DFT results

HSE06+D3(BJ) predicts that monoclinic ordered PtBr$_{2.5}$Cl$_{0.5}$I (Cm, no. 8) has a formation energy from the elements of -0.52 eV atom⁻¹. PBEsol gives rhombohedral BaLuB$_2$O$_6$ (R$\bar{3}$, no. 148) a mass density of 5.221 g/cm³, an avg. NN distance r$_{NN}$ of 1.587 angstrom, a lattice parameter a of 5.203 angstrom, a c-axis length of 17.50 angstrom and a ⟨d$_{NN}$⟩ (Lu site, 6-fold coordination) of 2.183 angstrom. r2SCAN+D3(BJ) gives rhombohedral Ga$_2$SnI$_6$ (R3, no. 146) (remark: doubtful) a m$_e$* of 0.88 m₀. r²SCAN predicts that tetragonal Y$_2$SiMoO$_8$ (I$\bar{4}$, no. 82) (under biaxial strain of -1.2% in the (001) plane) (remark: without LO-TO splitting) has a maximum zone-center phonon frequency (no LO-TO splitting) of 908 cm-1. AM05 predicts that trigonal LaHfSbO$_6$ (P312, no. 149) has a mean high-frequency relative permittivity of 4.057, a n$_∞$ (orientational average) of 2.014 and a linear birefringence (e-ray index minus o-ray index) of -0.131. r²SCAN predicts that cubic HfFe$_5$ (F$\bar{4}$3m, no. 216) (+3.6% axial strain in the [110] direction) has a lowest optical-branch frequency at the BZ center (negative for an imaginary mode) of 145.8 cm-1. PBEsol predicts that hexagonal PbTe (P6$_3$/mmc, no. 194) (+0.8% axial strain in the [11$\bar{2}$0] direction) has a strain-induced change in total energy of 0.234 meV per atom and a longitudinal stress in uniaxial tension (+) or compression (−) of 0.274 GPa. rVV10 gives HfPt2Te6 (R-3) a formation energy from the elements of -0.38 eV atom⁻¹. HSE06 predicts that Nb2Ni3Co (R-3m) (at 10 GPa) has a N(E) within ~0.2 eV of E$_F$ of 1.000 states/eV per atom. PBEsol gives Sr2IrPdN2 (Pmmm) a N(E) within ~0.2 eV of E$_F$ of 0.356 states/eV per atom, a Hill shear modulus of 51.77 GPa, a Young's modulus (Voigt–Reuss–Hill average) of 134.0 GPa, an intraband plasma frequency ω$_p$ (isotropic average) of 4.787 eV, an orientation-averaged ρλ product of 15.16 10⁻¹⁶ Ω m² and a VRH Poisson's ratio of 0.294. HSE06 gives trigonal Zr$_4$In$_2$CO (P$\bar{3}$m1, no. 164) a formation energy from the elements of -1.13 eV atom⁻¹. PBEsol predicts that tetragonal CsAgC$_2$ (P4$_2$/mmc, no. 131) has a mean high-frequency relative permittivity of 3.356, a n$_∞$ (orientational average) of 1.832 and a linear birefringence (e-ray index minus o-ray index) of -0.220. WC gives tetragonal Ir$_2$RhCu (I$\bar{4}$m2, no. 119) (with the lattice vectors of Ir$_2$RhPt) a N(E) within ~0.2 eV of E$_F$ of 1.120 states/eV per atom and a Fermi-surface average of v$_F$ of 3.406 10⁵ m/s. PET-MAD-S 1.6 (machine-learned potential) gives tetragonal CsInF$_2$Cl$_2$ (P4/mmm, no. 123) a bulk modulus B of 43 GPa. PET-MAD-S 1.6+D3(BJ) (machine-learned potential) gives triclinic CsRb$_2$GaF$_6$ (P$\bar{1}$, no. 2) an atomic volume of 19.1 Å3/atom. PET-MAD-S 1.6 (machine-learned potential) predicts that half-Heusler ZrPdSn (under biaxial strain of +2% in the (111) plane) (remark: without LO-TO splitting) has a maximum zone-center phonon frequency (no LO-TO splitting) of 199 cm-1. rVV10 predicts that rhombohedral VSe$_2$ (R3m, no. 160) (4 GPa) has a net magnetization of 0.29 μ_B/atom. PBEsol predicts that Ti3RuPt2Fe3Al3 (Imm2) has a net magnetization of 0.08 μ_B/atom. HSE06 gives cubic Pt$_7$Ag (Fm$\bar{3}$m, no. 225) a lowest optical-branch frequency at the BZ center (negative for an imaginary mode) of 86.99 cm-1. HSE06 gives rhombohedral Sr$_3$Zn$_3$BiAs$_2$H$_3$ (R3, no. 146) (7.5 GPa) a lowest optical-branch frequency at the BZ center (negative for an imaginary mode) of 78.28 cm-1. PBEsol gives orthorhombic B$_4$P$_2$AsSb (Amm2, no. 38) a formation energy from the elements of -0.05 eV atom⁻¹. LDA predicts that tetragonal Ta$_5$V (P4/mmm, no. 123) has an atomic volume of 16.5 Å3/atom. PET-OMat-S (machine-learned potential) gives orthorhombic CdHgZnTe$_3$ (Pmm2, no. 25) a bulk modulus B of 36 GPa. PBEsol predicts that rhombohedral Ba$_2$CuZn (R3m, no. 160) has a lowest optical-branch frequency at the BZ center (negative for an imaginary mode) of 45.00 cm-1, a phonon contribution to the basal-plane electrical resistivity at 300 K of 30.77 μΩ-cm, a phonon-induced electrical resistivity in the c direction at 300 K of 48.43 μΩ-cm, an EPC constant λ of 0.404 and an electron MFP at 300 K of 5.779 nm.